DFT results

Q: What does r2SCAN+D4 give for montroydite (HgO) (space group #62)?
A: The density is 10.99 g/cm³ and the energy above competing phases is -409 meV/atom.
In experiments on it, the density is 11.14 g/cm³ (293 K, red form).